First-principles data

compound; symmetry; case; theory; remark; result
fluorinated β-Ga2O3(010) (rearranged, terminal + bridging F) with 4.4 HF/nm² adsorbed; -; reaction HF(g) → HF(surface, split or whole), 1.37 nm² surface cell; rev-vdW-DF2//r2SCAN+rVV10; "not checked against measurements; a rebuilt layer, which a real surface needn't reach"; "avg. reaction energy, zero to current coverage -0.96 eV; mean differential reaction energy over the coverage step from 2.9 per nm² to this coverage -0.95 eV"
Mo; Im-3m; free-standing 1.71 nm diameter [110] nanowire, 65 atoms per repeat; r2SCAN; -; electronic density of states at the Fermi energy, N(EF) 0.688 states/(eV atom)
gaseous ZrCl3I; -; name: trichloroiodozirconium; r2SCAN-D4//ωB97X-D3(BJ); not checked against measurements; "IP_ad 9.77 eV; adiabatic electron affinity Eea 1.65 eV"
the gas-phase dissociative ionization e⁻ + CoF(CO)2 → Co(CO)2⁺ + F + 2 e⁻; -; -; B2GP-PLYP-D3(BJ)//ωB97X-D3(BJ); "not checked against measurements; spin-contaminated"; thermodynamic energy threshold E_thr at 0 K 11.30 eV
α-cristobalite SiO2(101) with 4.9 Si-CH3 per nm²; -; etch step (*O)3Si(CH3) + H2O(g) → (*O)2Si(CH3)(OH) + *OH (H2O breaking the Si-O back bond), 1.63 nm² surface cell; transition-state theory on rev-vdW-DF2//r2SCAN+rVV10; "r2SCAN+rVV10 missed its lab check on barriers; a lower path may exist"; "log₁₀ of the barrier-crossing rate (s⁻¹ per free site) from the gas phase at 25 °C and 1 Torr -22.1; log₁₀ of the barrier-crossing rate (s⁻¹ per free site) from the gas phase at 250 °C and 1 Torr -11.9; log₁₀ of the barrier-crossing rate (s⁻¹ per free site) from the gas phase at 600 °C and 1 Torr -6.4; log10(k/s⁻¹) for barrier crossing from the adsorbed state at 25 °C -16.6; log10(k/s⁻¹) for barrier crossing from the adsorbed state at 250 °C -4.6; log10(k/s⁻¹) for barrier crossing from the adsorbed state at 600 °C 1.8"
(2×1) Si(100) with H on every dimer atom, one each; -; etch step (*Si)2(*SiH)SiH + F2(g) → (*Si)2SiHF + *SiHF (F2 breaking the Si-Si dimer bond), 1.18 nm² surface cell; r2SCAN+rVV10; not checked against measurements; "energy of reaction, separated reactants to product -7.86 eV; ΔE_rxn (separated reactants → product, most favourable site found) -7.94 eV"
Cu2O(100) with 5.6×10¹⁴ cm⁻² bridging OH (copper native oxide model); -; "reaction Ru(EtCp)2 → C14H17Ru* + H* (by C-H scission; Ru(EtCp)2 = bis(ethylcyclopentadienyl)ruthenium) at a full inhibitor layer of aniline (bound by aniline + OH* → C6H6N* + H2O; 4.2 per nm²), 10 Pa gas pressure, 1.43 nm² cell"; transition-state theory on rev-vdW-DF2//r2SCAN+rVV10; "not checked against measurements; a surface atom is drawn up, over an unknown barrier; from a constrained structure, not a true saddle; the final products' energy is unknown; with estimated vibrations"; "log10 of net reaction events per site per second at 150 °C, disregarding competing reactions -33.8; log10 of net reaction events per site per second at 250 °C, disregarding competing reactions -27.5; log10 of net reaction events per site per second at 350 °C, disregarding competing reactions -23.1"
hexagonal tantalum nitride (TaN); P-6m2, no. 187; free-standing 1.14 nm diameter [2-1-10] nanowire, 28 atoms/cell, cell formula Ta14N14; RPBE on rescaled r2SCAN geometries; this method missed its lab check on elements' work functions; Φ 4.36 eV
TiF4 adsorbate on a clean CoSi2(111) substrate ending in a Si/Co/Si trilayer; -; molecularly adsorbed at 0.91 per nm²; r2SCAN+rVV10; -; "Bader charge on the adsorbate (net, positive for electron loss) -0.86 e; Δφ upon adsorption 0.09 eV"
cubic cobalt aluminide (CoAl); Pm-3m, no. 221; (111) facet, 16.3 Å slab, relaxed (1×1) cell, cleaved between planes 0.81 Å apart, Al- and Co-terminated faces, topmost Co atom of the Co-terminated face; r2SCAN; r2SCAN probably overstates the clean faces' magnetism; "outward displacement from the ideal bulk position -0.12 Å; displacement parallel to the surface from the ideal bulk site 0.00 Å; q_Bader -1.04 e; closest Co-Al contact 2.363 Å; local magnetic moment 1.67 Bohr magnetons"
gaseous Ru(C2H4)(CO)4; -; name: tetracarbonyl(ethylene)ruthenium; binary-encounter-Bethe (BEB) theory on Hartree-Fock orbitals with an ωB97M-V threshold; "not checked against measurements; Hartree-Fock's electronic state may differ from DFT's"; "maximum of the total ionization cross section σ_ion(E) for electron collisions 19.8 Å²; electron energy at which the ionization cross section peaks 89 eV"
CuCl2(001) surface; -; ligand transfer Cl* + H(Me2amd) → Me2amd* + HCl (Me2amd = N,N'-dimethylacetamidinate), which hands Me2amd to a top Cu atom (originally bonded to 4 Cl), 1.67 nm² surface cell; r2SCAN+rVV10; "a lower magnetic state may exist; a surface atom is also pulled from its site; its electronic state is in doubt; the product has a lower form"; length of the N–Cu bond formed in the reaction, in the product geometry 1.96 Å
α-gallium nitride; -; O interstitial defect, charge state 0, orientational average; PBEsol (partly with r2SCAN force constants) + T-matrix and Boltzmann transport; "the same calculation in r2SCAN missed its lab check; rough, as an atom is too loosely held to be harmonic"; "phonon thermal conductivity at 300 K and a defect density of 1 × 10¹⁷ cm⁻³ 224 W m⁻¹ K⁻¹; lattice component of the thermal conductivity at 300 K with 1 × 10¹⁸ defects per cm³ 217 W m⁻¹ K⁻¹; kL (300 K, defect conc. 1e19 cm⁻³) 180 W m⁻¹ K⁻¹; κL at 300 K with 1 × 10²⁰ defects/cm³ 93.8 W m⁻¹ K⁻¹; lattice thermal conductivity κL (300 K, 1e21 defects/cm³) 29.8 W m⁻¹ K⁻¹"
amorphous In-Ga-Zn-O (In:Ga:Zn = 2:1:1); -; "O atom (bonded to 2 In and 1 Ga; 3.74 Å from the defect) at interstitial H (charge -1; as a hydroxyl; nearest metals Ga at 2.3 Å, Zn at 2.5 Å, In at 2.7 Å, In at 2.8 Å and Zn at 2.8 Å)"; HSE06 on r2SCAN geometries; "such values missed their lab check; a learned potential made the glass; it may ionize in a larger cell; metals trap two of the electrons, and in HSE06 such forms are almost never as stable as charge +1; includes a lasting rearrangement of the glass"; ¹⁷O quadrupole coupling C_Q (eQV_zz/h) 4.42 MHz
gaseous MoBr(CO)4; -; name: bromotetracarbonylmolybdenum; binary-encounter-Bethe (BEB) theory on Hartree-Fock orbitals with an ωB97M-V threshold; "not checked against measurements; Hartree-Fock's electronic state may differ from DFT's"; "total ionization cross section at an incident electron energy of 10 eV 0.234 Å²; total ionization cross section at an incident electron energy of 12 eV 1.11 Å²; total ionization cross section at an incident electron energy of 15 eV 3.00 Å²; total ionization cross section at an incident electron energy of 20 eV 5.99 Å²; total ionization cross section at an incident electron energy of 30 eV 11.6 Å²; total ionization cross section at an incident electron energy of 50 eV 16.6 Å²"
gas-phase dissociative electron attachment e⁻ + GeCl4(NMe3) → GeCl4⁻ + NMe3; -; -; PBE0-D3(BJ)//ωB97X-D3(BJ); not checked against measurements; thermodynamic energy threshold E_thr at 0 K -1.74 eV
unsupported 8-cation-layer (111) slab cleaved from ferroelectric o-HfO2 (Pca21); -; polar axis [001], F-substituted surfaces, 4 O per 45 Å² on each face exchanged for 2 F apiece; r2SCAN+rVV10; not checked against measurements; "layer-resolved ECoN, cation layer 1 from the positive (P+) polar surface 6.4; layer-resolved ECoN, cation layer 2 from the positive (P+) polar surface 6.7; layer-resolved ECoN, cation layer 3 from the positive (P+) polar surface 6.7; layer-resolved ECoN, cation layer 4 from the positive (P+) polar surface 6.6; layer-resolved ECoN, cation layer 5 from the positive (P+) polar surface 6.6; layer-resolved ECoN, cation layer 6 from the positive (P+) polar surface 6.7"
orthorhombic chromium tetraboride (CrB4); Immm, no. 71; r2SCAN-relaxed structure, a < b < c; HSE06 + Boltzmann transport with a constant mean free path; "not checked against measurements; the lattice has imaginary phonons at 295 K in one or more functionals"; "transverse Lorentz-force magnetoresistance Δρ/ρ (mean over three axes, B × MFP = 100 T nm) 2.6 %; transverse Lorentz-force magnetoresistance Δρ/ρ (mean over three axes, B × MFP = 1000 T nm) 83 %; orbital LMR at B × MFP = 100 T nm (mean of three axes) 0.98 %; orbital LMR at B × MFP = 1000 T nm (mean of three axes) 17 %"
electron-induced dipolar dissociation of gaseous SrCl2 into Cl⁻ and SrCl⁺; -; -; CCSD(T)//ωB97X-D3(BJ); not checked against measurements; thermodynamic energy threshold E_thr at 0 K 6.91 eV
GaF3(01-12) with a single GaF3 unit added; -; reaction Ga* + 3 F* + Al(CH3)3(g) → GaF2(CH3)(g) + AlF(CH3)2(g) at the added Ga atom (originally bonded to 6 F), 2.01 nm² surface cell; ωB97M-V//r2SCAN+rVV10; r2SCAN+rVV10 missed its lab check on which materials etch; net reaction energy per atom removed 1.17 eV
amorphous In-Ga-Zn-O (In:Ga:Zn = 3:2:1); -; "O atom (bonded to 3 In and 1 Ga; 3.69 Å from the defect) at interstitial H (charge -1; as H on metal; nearest metals In at 1.9 Å, In at 1.9 Å, Zn at 2.7 Å, In at 3.2 Å and In at 3.3 Å)"; LAK on r2SCAN geometries; "such values missed their lab check; a learned potential made the glass; usually not the lowest form at this charge"; ¹⁷O quadrupole coupling C_Q (eQV_zz/h) 2.02 MHz
reaction Ru(chd)(CO)3(g) + SiCl4(g) + H2(g) → RuSi(s) + C6H6(g) + 3 CO(g) + 4 HCl(g); -; chd: 1,3-cyclohexadiene; rev-vdW-DF2; this method missed its lab check, putting depositions too far uphill; "reaction energy (electronic) 4.37 eV; ΔG_rxn (200 °C, each gas at 1 bar) 0.53 eV; ΔG_rxn (300 °C, each gas at 1 bar) -0.19 eV; ΔG_rxn (400 °C, each gas at 1 bar) -0.90 eV"
clean NiSi(010) surface (indexed in Pnma with b as the shortest axis); -; In atom (bonded to 2 C, and to 2 Ni of the surface) of intact adsorbed InMe3, at a coverage of 0.89/nm²; PBEsol ΔSCF on r2SCAN+rVV10 geometries; "its lab check passed, but had no case like this; the thin slab distorts; the surface is metastable, as it has a lower form; partly dissociated, with a bond stretched by over 18%; its calibration, in a metal, may not carry over; at best metastable, as a reacted form is lower"; In 3d5/2 BE (vs. EF, one-point calibration to experiment) 443.82 eV
gas-phase dissociative electron attachment e⁻ + TeCl(NHMe) → TeCl⁻ + NHMe; -; -; CCSD(T)//ωB97X-D3(BJ); not checked against measurements; thermodynamic energy threshold E_thr at 0 K -0.11 eV